compound & symmetry & system & theory & remark & result \\
\hline
Ga1 Pt2 Sb1(100) & No. 31 & 3.8 Å film & DFT (PBE) & - & density of states within about 0.2 eV of the Fermi energy 0.581 states/eV per atom \\
alpha-gallium(010) & - & 7.8 Å film & DFT (r2SCAN) & doubtful & density of states within about 0.2 eV of the Fermi energy 0.415 states/eV per atom \\
NiAl (nickel monoaluminide) & No. 166 & - & DFT (LDA) & - & density of states within about 0.2 eV of the Fermi energy 0.395 states/eV per atom; ⟨v$_F$⟩ 6.415 10⁵ m/s \\
WMo2C3 & P-6m2 & (11-20) surface, 4.3 Å film & DFT (LDA) & - & density of states within about 0.2 eV of the Fermi energy 0.707 states/eV per atom \\
ordered W$_{0.8}$Mo$_{0.2}$(0001) & No. 166 & 18.2 Å film & AM05 & - & density of states within about 0.2 eV of the Fermi energy 0.472 states/eV per atom \\
ordered TaS$_{0.5}$Se$_{1.5}$ & No. 160 & sheet, 1 layer & DFT (LDA) & - & density of states within about 0.2 eV of the Fermi energy 0.773 states/eV per atom \\
Ag2 Cu1 Sb1(010) & No. 31 & 10.3 Å film & PBE+D4 & - & density of states within about 0.2 eV of the Fermi energy 0.287 states/eV per atom \\
C1 Si7 & No. 156 & - & DFT (PBE) & - & density of states within about 0.2 eV of the Fermi energy 0.098 states/eV per atom \\